Simulation summary

Crystal	Space group	Case	Functional	Remark	Result
InSc3Y4N8	R3m	neutral Y vacancy (site 4 of 4), simulation box of 48 atoms	BEEF-vdW	doubtful: the moment doesn't fit the electron count, so bands are partly filled on this k-mesh	net spin magnetic moment per cell 1.785 Bohr magnetons; maximum local spin moment 0.232 Bohr magnetons
ScYN2	C2/m	-	r2SCAN meta-GGA	-	formation energy from the elements -2.06 eV per atom
MnSrSb2	P4/nmm	(101) slab, 8.1 Å thick	DFT (PBEsol)	not the ground state	mean nearest-neighbour (NN) spacing 2.790 Å; distance between the top and bottom atomic planes of the slab 6.340 Å; separation of the closest pair of atoms 2.418 Å
CoPdGe	P4/nmm	-	DFT (PBEsol)	-	atomic volume 13.2 Å^3/atom
GaNi2Ca	P6_3/mmc	(11-20) slab, 10.2 Å thick	HSE06 hybrid DFT	doubtful	near-Fermi-level density of states (DOS, window half-width ≈ 0.2 eV) 0.581 states/eV per atom
RbPbAs	P63mc	-	DFT (PBEsol)	-	computed maximum gap around the Fermi energy 0.484 eV; computed occupied-unoccupied gap 0.484 eV
ordered Ta1.5Nb1.5In	I4mm	-	HISS	-	atomic volume 18.6 Å^3/atom
CaMo6S8	R-3	-	HSE06 hybrid DFT	-	near-Fermi-level density of states (DOS, window half-width ≈ 0.4 eV) 0.386 states/eV per atom
Sr3Al2Sn4	C2/m	-	v2-sregTM	-	near-Fermi-level density of states (DOS, window half-width ≈ 0.2 eV) 0.108 states/eV per atom
CoAc4Cl5	Immm	(100) slab, 8.0 Å thick	r2SCAN meta-GGA	-	CBM depth below vacuum 2.38 eV
Ni2VTiSi4	I4/mmm	-	r2SCAN meta-GGA	-	a-axis length 5.305 Å; cell parameter along the c axis 6.890 Å; ρ_calc 5.627 g/cm^3; mean nearest-neighbour (NN) spacing 2.546 Å; mean nearest-neighbour (NN) distance of silicon for a coordination number of 12 2.582 Å
MnIr2Te6	C2/m	(010) slab, 7.9 Å thick	r2SCAN meta-GGA	-	net spin moment 0.43 μB/atom
PtMg2SrSi	I4mm	(100) slab, 11.0 Å thick	r2SCAN meta-GGA	-	vacuum work function 3.66 eV
nickel(II) molybdate	Cmcm	(110) slab, 4.7 Å thick	r2SCAN+rVV10	-	valence band maximum below the vacuum level 7.38 eV
LaCmCl6	P-6	-	HSE06 hybrid DFT	-	net spin moment 0.88 μB/atom
SrKBrI2	Cmcm	neutral I vacancy, simulation box of 30 atoms	DFT (PBEsol)	-	computed maximum gap around the Fermi energy 2.822 eV; computed occupied-unoccupied gap 0.218 eV